compound & symmetry & method & remark & result \\
\hline
γ-LiAlSiO$_4$ & - & r2SCAN meta-GGA & signs depend on the cell's orientation & second-order non-linear optical coefficient d33 -0.23 pm/V; second-order non-linear optical coefficient d11 0.13 pm/V; second-order non-linear optical coefficient d31 0.12 pm/V; second-order non-linear optical coefficient d13 -0.12 pm/V; second-order non-linear optical coefficient d12 -0.07 pm/V; second-order non-linear optical coefficient d32 0.06 pm/V \\
Al3AsSe3 & Cm & r2SCAN meta-GGA & signs depend on the cell's orientation & second-order non-linear optical coefficient d11 17.9 pm/V; second-order non-linear optical coefficient d32 -11.1 pm/V; second-order non-linear optical coefficient d13 -8.65 pm/V; second-order non-linear optical coefficient d31 7.45 pm/V; second-order non-linear optical coefficient d33 2.56 pm/V; second-order non-linear optical coefficient d12 -2.17 pm/V \\
RbMgBO3 & P213 & r2SCAN meta-GGA & signs depend on the cell's orientation & second-order non-linear optical coefficient d14 0.27 pm/V \\
langasite-type lanthanum gallium germanate & - & r2SCAN meta-GGA & signs depend on the cell's orientation & second-order non-linear optical coefficient d11 -2.36 pm/V \\
CuGaSnS$_4$ & I$\bar{4}$ & r2SCAN meta-GGA & signs depend on the cell's orientation & second-order non-linear optical coefficient d31 25.3 pm/V; second-order non-linear optical coefficient d14 -22.2 pm/V \\
SbB$_3$O$_6$ & C2 & r2SCAN meta-GGA & signs depend on the cell's orientation & second-order non-linear optical coefficient d22 -1.22 pm/V; second-order non-linear optical coefficient d14 -1.21 pm/V; second-order non-linear optical coefficient d23 0.37 pm/V; second-order non-linear optical coefficient d16 -0.08 pm/V \\
calcium niobium gallium silicate & P321 & r2SCAN meta-GGA & signs depend on the cell's orientation & second-order non-linear optical coefficient d11 -0.96 pm/V \\
CaMgTi$_2$O$_6$ & R3 & r2SCAN meta-GGA & signs depend on the cell's orientation & second-order non-linear optical coefficient d33 -2.79 pm/V; second-order non-linear optical coefficient d11 -1.09 pm/V; second-order non-linear optical coefficient d22 -0.65 pm/V; second-order non-linear optical coefficient d31 -0.09 pm/V \\
BaAl$_2$GeS$_6$ & P1 & r2SCAN meta-GGA & signs depend on the cell's orientation & second-order non-linear optical coefficient d32 -3.87 pm/V; second-order non-linear optical coefficient d33 -3.80 pm/V; second-order non-linear optical coefficient d13 3.07 pm/V; second-order non-linear optical coefficient d14 3.04 pm/V \\
lead zirconium oxide & Pba2 & r2SCAN meta-GGA & signs depend on the cell's orientation & second-order non-linear optical coefficient d33 -2.22 pm/V; second-order non-linear optical coefficient d32 -1.87 pm/V; second-order non-linear optical coefficient d31 -0.96 pm/V \\
LaMg$_2$VN$_4$ & Pmn2$_1$ & r2SCAN meta-GGA & signs depend on the cell's orientation & second-order non-linear optical coefficient d33 -14.2 pm/V; second-order non-linear optical coefficient d31 13.2 pm/V; second-order non-linear optical coefficient d32 5.19 pm/V \\
IrSbS & Pca2$_1$ & r2SCAN meta-GGA & signs depend on the cell's orientation & second-order non-linear optical coefficient d32 -24.9 pm/V; second-order non-linear optical coefficient d31 -5.68 pm/V; second-order non-linear optical coefficient d33 -0.29 pm/V \\